Formula; Symmetry; System; Functional; CBM depth below vacuum [eV]
InAlPSb; R3m; (11-20) surface, 8.4 Å film; PBE; 3.99
MgCdF4; Cmmm; (100) surface, 3.5 Å film; LDA; 4.14
AlOCl (aluminium oxychloride); Pmmn; 2D form, 3L; r²SCAN; 1.37
Rh2O3; R-3c; (0001) surface, 9.2 Å film; optB88-vdW; 4.75